{"compound": "bare Cu(111)", "system": "reaction C4H7O2* → C4H7O* + O* at a full inhibitor layer of butanoic acid (bound by nPrCOOH → C4H7O2* + ½ H2; 6.1 per nm²), 1.48 nm² cell", "method": "transition-state theory on rev-vdW-DF2//r2SCAN+rVV10", "remark": "r2SCAN+rVV10 missed its lab check on layers' densities and losses; with estimated vibrations", "log10 of the forward reaction rate constant in s⁻¹, T = 250 °C": -7.5}
{"compound": "bare Rh(111)", "system": "reaction C4H9S* → C4H9* + S* at a full inhibitor layer of butanethiol (bound by BuSH → C4H9S* + ½ H2; 7.0 per nm²), 0.99 nm² cell", "method": "transition-state theory on optB88-vdW//r2SCAN+rVV10", "remark": "r2SCAN+rVV10 missed its lab check on layers' densities and losses; a lower path may exist; its electronic state is in doubt; r2SCAN+rVV10's magnetism here may be an artefact; with estimated vibrations", "log10 of the forward reaction rate constant in s⁻¹, T = 250 °C": -1.0}
{"compound": "amorphous RuO2 film on Ru(0001) bearing 3.8 OH/nm² (model of the native oxide on Ru)", "system": "reaction C2H3O2* → C2H3O* + O* at a full inhibitor layer of acetic acid (bound by AcOH + OH* → C2H3O2* + H2O; 3.8 per nm²), simulation cell cross-section 1.57 nm²", "method": "transition-state theory on rev-vdW-DF2//r2SCAN+rVV10", "remark": "r2SCAN+rVV10 missed its lab check on layers' densities and losses; a lower path may exist; its electronic state is in doubt; one patch of a glass that a learned potential made; with estimated vibrations", "log10 of the forward reaction rate constant in s⁻¹, T = 250 °C": -4.8}
{"compound": "clean (100)-oriented TiN surface", "system": "reaction C2F3O2* → C2F3O* + O* at a full inhibitor layer of CF3COOH (bound by CF3COOH → C2O2F3* + ½ H2; 5.6 per nm²), simulation cell cross-section 1.78 nm²", "method": "transition-state theory on optB88-vdW//r2SCAN+rVV10", "remark": "r2SCAN+rVV10 missed its lab check on layers' densities and losses; with estimated vibrations", "log10 of the forward reaction rate constant in s⁻¹, T = 250 °C": -11.0}